Calculated properties

| Compound | Symmetry | Case | Theory | Remark | Result |
|---|---|---|---|---|---|
| ZrSiC<sub>2</sub> | R3m | (11-20) surface, 4.9 Å film | DFT (PBE) | - | work function 3.23 eV |
| Sc<sub>3</sub>InGa<sub>2</sub>N<sub>6</sub> | Cm | neutral Vac<sub>Ga</sub> defect (site 2 of 2), 24-atom cell, from the pure elements | RPBE | doubtful: it includes the strain energy of another functional's geometry | formation energy 5.36 eV |